First-principles data

Compound  Space group  Case  Theory  Result
HfMo7  C2/m  (011) surface  DFT-r2SCAN  specific surface energy 2.84 J/m²
SrY2Al2Ge2Te3  Cm, No. 8  (111) surface plane  r²SCAN+rVV10  specific surface energy 0.65 J/m²
Mg3OsI8  P6_3mc, No. 186  -  HSE06+D3  formation enthalpy -0.83 eV atom⁻¹
B2 ScRh  Pm-3m  (111) surface  DFT-r2SCAN  specific surface energy 2.01 J/m²
Ca15OsO16  Cmmm, No. 65  -  DFT-r2SCAN  magnetic moment 0.00 μB per atom
PtO2  Pa-3  (221) surface  DFT-r2SCAN  specific surface energy 1.90 J/m²
CsZr12Ge12Sb8Te4  Cmmm  -  r²SCAN+rVV10  formation enthalpy -0.79 eV atom⁻¹
Tl4SiCS6  P-1  (11-1) surface  r²SCAN+rVV10  specific surface energy 0.27 J/m²